- PdAuPb(010) slab (space group Cmcm): the study of adsorption in HSE06 (starting from r²SCAN's structures) hybrid-DFT (HSE06) adsorption energy for *C 4.851 eV, energy of adsorption of CH₃ from the Heyd–Scuseria–Ernzerhof (HSE06) functional 1.60 eV, difference in adsorption energy (C minus CH₃) at the HSE06 level 3.25 eV
- Ba₂Sn₃O₈ (space group C2/m): r²SCANh ΔHf -2.3 eV/atom
- Cs₂CdTe₂(010) slab (space group Ibam): r²SCAN+rVV10 IP 3.8 eV
- Mg₂ZnS₃ (space group Cc): HSEsol ΔHf -1.4 eV/atom
- FeIrBr₆ (space group P3̄1c): r²SCAN+U+rVV10 E_exf 14.61 meV/Å^2
- Ho₂InSe (space group Cmcm): r2SCAN minimum site-exchange energy of two unlike atoms 3.65 eV
- Ni3V2O8 (space group Cmce), neutral O vacancy: r2SCAN M_tot(with vacancy) − M_tot(pristine) -2 μB
- Pt2Ge3 (space group Pnma), temperature: 1200: PET-MAD corrected by r²SCAN, by classical dynamics at 300 K coefficient of linear thermal expansion (CLTE) at room temperature from MD simulations using a DFT-corrected machine-learning potential 10.9 ppm/K